Calculated properties

Cd2PbRb2Te4 (No. 12) by HSE06 hybrid DFT -> calculated band gap 1.85 eV
ZrSi2C3 (No. 25) by DFT (PBEsol) -> bulk modulus 183 GPa
CdCu2GeTe4 (No. 121) by PET-OMat-S+D3(BJ) (machine-learned potential) (remark: without LO-TO splitting) -> highest zone-center phonon 228 cm-1
hexagonal VB2 by PBEsol+SOC -> density of states within about 0.4 eV of the Fermi level 0.404 states/eV per atom
SiGe2P4 (No. 227) by DFT (PBEsol) -> formation energy 0.17 eV/atom
YN (No. 194), sheared by +1.5% between the [1-100] and [11-20] axes by GW (G0W0 from PBEsol) -> calculated band gap 1.62 eV [experiment: unstrained YN (Fm-3m): band gap 1.5 eV]
In2SeI4 (I4/mmm) by HLE17 -> calculated smallest direct gap 1.615 eV
FeNiCo (No. 44) by r2SCAN meta-GGA -> formation energy -0.02 eV/atom
Cu2ScYSi2 (No. 44) by BEEF-vdW -> formation energy -0.60 eV/atom
FeSr2O2Cl2 (No. 139) by r2SCAN-L -> magnetic moment 0.52 μB/atom
ordered Sc0.5Al0.5N (No. 26), uniaxial strain ∥ [010]: -0.75% by TM -> calculated band gap 2.38 eV
Zr2PtAl3 (Cmmm) by HSE06 hybrid DFT (remark: without LO-TO splitting) -> highest zone-center phonon 319 cm-1
Cd2SnSSe2 (No. 156) by DFT-LDA -> volume 22.2 Å³/atom
AgGaAl5 (P4/mmm) by r2SCAN meta-GGA -> volume 17.5 Å³/atom
Cu3RuY4 (No. 123) by rev-vdW-DF2 -> volume 20.3 Å³/atom
Cd8SeTe7 (P-4m2) by PET-OMat-S (machine-learned potential) -> shear modulus (Hill average) 13.38 GPa, Young's modulus (Hill average) 35.65 GPa, elastic constant C11 57.31 GPa, elastic constant C12 19.07 GPa, elastic constant C13 29.98 GPa, elastic constant C33 45.75 GPa
ordered SnSe0.5Te0.5 (No. 59) by r2SCAN meta-GGA -> formation energy -0.26 eV/atom
Ca3Hf2ZrO9 (Cmmm) by DFT (PBEsol) -> lowest optical phonon at the zone centre (negative if imaginary) -187.2 cm⁻¹, mean electronic relative permittivity 4.528, long-wavelength refractive index (mean over directions) 2.128
Zn3Ir3Mg2 (No. 38) by HSE06 hybrid DFT -> density of states within about 0.2 eV of the Fermi level 0.315 states/eV per atom
Zn5SSe2Te2 (I4mm) by LDA+SOC -> volume 20.2 Å³/atom
InNi3N (No. 221) by r2SCAN meta-GGA (remark: without LO-TO splitting) -> highest zone-center phonon 530 cm-1
GaIn2Zr3 (No. 123) by PET-OMat-S (machine-learned potential) -> formation energy -0.40 eV/atom
PbMg2GeP4 (No. 82) by HSE06 hybrid DFT -> calculated smallest direct gap 1.758 eV, hole mass (harmonic mean over directions) 0.382 m_e
AlIn4P4Sb (No. 44) by PET-OMAD-S (machine-learned potential) -> volume 25.9 Å³/atom
ZnSr4 (No. 221) by PET-OMat-S (machine-learned potential) -> volume 49.3 Å³/atom
TeSe3O (No. 1), biaxial ε_∥ = -2%, (010) plane by r2SCAN+D3(BJ)-ATM -> volume 25.4 Å³/atom
Li2GeSe3 (No. 9) by r2SCAN meta-GGA -> lowest optical phonon at the zone centre (negative if imaginary) 52.80 cm⁻¹
B2 NiMn (Pm-3m), +4.5% uniaxial strain along [111] by MACE-MPA-0 (machine-learned potential) (remark: without LO-TO splitting) -> highest zone-center phonon 228 cm-1
Zn4HgS3Se2 (No. 160) by r2SCAN meta-GGA -> density 5.418 g/cm³, mean distance to the nearest neighbour 2.385 Å, lattice constant a 3.932 Å, lattice constant c 49.17 Å, mean distance from the Hg site to its 4 nearest neighbours 2.589 Å
Ca3Na3AsSb2 (No. 189) by SCAN+rVV10 (remark: doubtful: the cell isn't fully relaxed) -> volume 27.1 Å³/atom
In2Cu2Co2TiZr (No. 115), +1.6% equibiaxial strain in (110), other strain components zero by HSE12s+SOC -> calculated band gap 0.00 eV
GaBiO3 (No. 8), at p = 12 GPa by DFT-LDA -> volume 11.3 Å³/atom